Simulation summary

[DFT-HSE06] C11H12ClFN2O2 (P-1): calculated band gap = 3.89 eV
[DFT-HSE06] LiMn3Cl8 (C2/m): calculated band gap = 0.46 eV